We ran HSE06+D3(BJ) on Ge3S5Se (#8) and found that its calculated VBM–CBM gap is 0.95 eV.